Calculated properties

- Hf$_2$FePtSb$_2$ in I$\bar{4}$2d, no. 122: ωB97X computed lowest direct bandgap 5.769 eV
- C$_6$H$_4$ClNO in P2$_1$, no. 4, +2% biaxial strain in the (100) plane: HSE06+D3(BJ) computed lowest direct bandgap 2.233 eV
- Ca$_2$ZrSnS$_6$ in P2$_1$/c, no. 14, +1.6% biaxial strain in the (001) plane: PBEsol computed lowest direct bandgap 0.545 eV
- In3GaP3As in Cm: HSE06 computed lowest direct bandgap 1.133 eV, median photon energy hν for optical transitions 4.730 eV
- BaAgP in P63/mmc: HSE06 computed lowest direct bandgap 1.319 eV
- Fr$_4$CuBr$_3$ in Cmmm, no. 65: SCAN0 computed lowest direct bandgap 3.729 eV, median photon energy hν for optical transitions 9.375 eV
- Cd3STe2 in Imm2: GW (G₀W₀@r²SCAN) computed lowest direct bandgap 1.522 eV
- RbNa$_2$AgO$_2$ in I4/mmm, no. 139, on the lattice of CsNa2AgO2: HSE06 computed lowest direct bandgap 3.584 eV